Simulation summary

| crystal | space group | theory | result |
|---|---|---|---|
| ZrCoP | #11 | r2SCAN | electrons per atom (filled shells, Zr 4d) 3.3; band centre from the Fermi level (filled shells, Zr 4d) -3.25 eV; electrons per atom (filled shells, Co 3d) 8.0; band centre from the Fermi level (filled shells, Co 3d) -1.98 eV; electrons per atom (filled shells, P 3p) 3.7; band centre from the Fermi level (filled shells, P 3p) -5.09 eV |
| LiYIn₂Cl₆ | #14 | r2SCAN+rVV10 | electrons per atom (filled shells, Y 4d) 1.6; electrons per atom (filled shells, In 5s) 2.0; band centre from the valence band top (filled shells, In 5s) -1.74 eV; electrons per atom (filled shells, In 5p) 0.7; electrons per atom (filled shells, Cl 3p) 5.5; band centre from the valence band top (filled shells, Cl 3p) -2.55 eV |
| Ba₂SrSnN | #123 | r2SCAN+rVV10 | electrons per atom (filled shells, N 2p) 4.7; band centre from the Fermi level (filled shells, N 2p) -1.31 eV |
| Sr2Mn(PO4)(P2O7) | P21/c | r2SCAN+U | electrons per atom (filled shells, Mn 3d) 4.9; band centre from the valence band top (filled shells, Mn 3d) -3.55 eV; electrons per atom (filled shells, P 3p) 1.1; band centre from the valence band top (filled shells, P 3p) -5.34 eV; electrons per atom (filled shells, O 2p) 5.1; band centre from the valence band top (filled shells, O 2p) -3.10 eV |